Simulation summary

| formula | symmetry | system | method | result | measured |
|---|---|---|---|---|---|
| CsNbS2 | R3m | - | DFT (r2SCAN) | volumetric mass density 5.32 g/cm³; decomposition energy ΔEd (compound minus competing phases) 140 meV per atom; cohesive energy 4.53 eV/atom | - |
| Be(OH)F | P2_12_12_1 | - | r2SCAN+rVV10 | volumetric mass density 2.37 g/cm³; cohesive energy 4.99 eV/atom | - |
| PaTc2Si2 | I4/mmm | - | DFT (r2SCAN) | volumetric mass density 9.49 g/cm³; cohesive energy 6.26 eV/atom; density of states at the Fermi energy 1.155 per eV per atom | - |
| HfMo8Ga | C2/m | spin-paired calculation | DFT (r2SCAN) | volumetric mass density 10.57 g/cm³; cohesive energy 5.46 eV/atom; density of states at the Fermi energy 0.736 per eV per atom | - |
| La3TiAs5 | P6_3/mcm | - | r2SCAN+rVV10 | volumetric mass density 6.72 g/cm³; decomposition energy ΔEd (compound minus competing phases) 6 meV per atom; cohesive energy 5.12 eV/atom; density of states at the Fermi energy 0.23 per eV per atom | - |
| cubic Laves phase ThIr2 | - | - | DFT (r2SCAN) | volumetric mass density 18.11 g/cm³; decomposition energy ΔEd (compound minus competing phases) 7 meV per atom; cohesive energy 7.59 eV/atom; density of states at the Fermi energy 1.04 per eV per atom | - |
| B1 lanthanum phosphide | - | - | DFT (r2SCAN) | volumetric mass density 5.04 g/cm³; decomposition energy ΔEd (compound minus competing phases) -235 meV per atom; cohesive energy 5.48 eV/atom | density 5.18 g/cm³ (cubic, theoretical density), cohesive energy 1050 kJ/mol (heats of formation) |
| SrRh3Pb5 | P6/mmm | - | DFT (r2SCAN) | volumetric mass density 10.11 g/cm³; cohesive energy 3.78 eV/atom; density of states at the Fermi energy 0.534 per eV per atom | - |